Simulation summary

| Compound | Case | Functional | Remark | Result |
|---|---|---|---|---|
| silicon (001) (clean, 2x1 reconstruction) | band of the scissor of AsH2 bonded to Si (one mode per cell) at the reacting site after the step AsH3(g) → AsH2* + H* (at the two atoms of one dimer (bare Si and bare Si)), 2.4 nm² cell | PBEsol | not checked against measurements; the product may have lower forms; rough, from few k-points | IIR per cell (in-plane, x + y) 32 km/mol |
| (101) surface of α-cristobalite SiO2 with 4.9 Q³ silanols/nm² | band of the Si-O stretch of O bonded to Hf and Si (mixed with the symmetric Hf-O stretch of O bonded to Hf and Si; the higher in wavenumber of 2 such; one mode per cell) at the reacting site after the step Hf-O-H* + SiCl4 → Hf-O-SiCl3* + HCl (earlier: HfCl4 binds at O-H and loses Cl as HCl, then H2O replaces the grafted group's Cl with OH, releasing HCl (three times)), 1.6 nm² cell | r2SCAN+rVV10 | not checked against measurements; the product may have lower forms | integrated IR absorption intensity per cell, polarised along the surface normal 150 km/mol |
| hydroxylated (-111) surface of monoclinic HfO2 with 2.3 terminal OH/nm² and 2.3 bridging OH/nm² | band of the symmetric C-H stretch of CH2 bonded to C and Zn (one mode per cell) at the reacting site after the step O-H* + ZnEt2 → O-ZnEt* + C2H6, 1.3 nm² cell | rev-vdW-DF2 | not checked against measurements; the product may have lower forms | integrated IR absorption intensity per cell, polarised along the surface normal 6.4 km/mol |
| β-Si3N4(0001) with 6.0 NH2 and 6.0 NH per nm² | band of the free N-H stretch of weakly hydrogen-bonded NH2 bonded to Si (one mode per cell) at the reacting site after the step N-HfCl3* + NH3 → N-HfCl2(NH2)* + HCl (earlier: HfCl4 binds at N-H and loses Cl as HCl), 1.5 nm² cell | PBEsol | not checked against measurements; the product may have lower forms | integrated IR absorption intensity per cell, polarised along the surface normal 1.8 km/mol |
| hydroxylated α-Al2O3(0001), with 15.3 bridging OH per nm² | band of the O-H stretch of OH bonded to two Al and Hf (one mode per cell) at the reacting site after the step O-H* + Hf(OMe)4 → O-Hf(OMe)3* + MeOH, 1.4 nm² cell | r2SCAN+rVV10 | not checked against measurements; the product may have lower forms | integrated IR absorption intensity per cell, polarised along the surface normal 3.5 km/mol |
| (2×1) phase of H-covered Ge(001) | band of the bend of GeH bonded to two Ge (the higher in wavenumber of 2 such; one mode per cell) at the reacting site after the step H* + H* → H2(g) (with both atoms from the first of two neighbouring top atoms that aren't dimerised (GeH-H and GeH-H); each site atom also has an outer H), 2.6 nm² cell | PBEsol | not checked against measurements; the product may have lower forms | integrated IR absorption intensity per cell, polarised along the surface normal 0.1 km/mol |
| hydroxylated m-ZrO2(-111) surface at a bridging OH coverage of 4.5 nm⁻² | band of the O-H stretch of OH bonded to two Zr (5 modes per cell) at the reacting site before the step O-H* + HfCl4 → O-HfCl3* + HCl, 1.3 nm² cell | PBEsol | not checked against measurements | integrated IR absorption intensity per cell, polarised along the surface normal 29 km/mol |
| AlN(0001) surface with 75% of the surface Al sites terminated by NH2 and 25% by NH3 | band of the N-H stretch of hydrogen-bonded NH2 bonded to Al (3 modes per cell), 1.0 nm² cell | rev-vdW-DF2 | not checked against measurements; the slab has an unscreened polarization field | integrated IR absorption intensity per cell, polarised along the surface normal 0.1 km/mol |
| bare Ru(0001) | band of the skeletal bend at N bonded to two C, Hf and Ru (the lower in wavenumber of 2 such; one mode per cell) at the reacting site after the step Hf(NMe2)4 → Hf(NMe2)3* + NMe2*, 1.0 nm² cell | r2SCAN+rVV10 | not checked against measurements; the product may have lower forms | integrated IR absorption intensity per cell, polarised along the surface normal 1.1 km/mol |
| clean Si0.75Ge0.25(001)-2×1 | band of the antisymmetric deformation of GeH3 bonded to Si (2 modes per cell) at the reacting site after the step GeH4(g) → GeH3* + H* (at the two atoms of one dimer (bare Si and bare Si)), 2.4 nm² cell | rev-vdW-DF2 | not checked against measurements; the product may have lower forms | integrated IR absorption intensity per cell, polarised along the surface normal 2.1 km/mol |
| uncovered (110) face of molybdenum | band of the scissor of NH2 bonded to two Mo (one mode per cell) at the reacting site after the step NH3 → NH2* + H* (NH3 dissociates at a bond to H), 1.1 nm² cell | r2SCAN+rVV10 | not checked against measurements; the product may have lower forms | integrated IR absorption intensity per cell, polarised along the surface normal 28 km/mol |
| clean GaN(0001)-2×2 with Ga adatoms | band of the symmetric stretch of H bonded to two Ga (mixed with the antisymmetric stretch of H bonded to two Ga; one mode per cell) at the reacting site after the step H2(g) → H* + H* (at an adatom and the nearest rest atom (bare Ga and bare Ga)), 1.0 nm² cell | PBEsol | not checked against measurements; the product may have lower forms; rough, from few k-points | IIR per cell (in-plane, x + y) 1200 km/mol |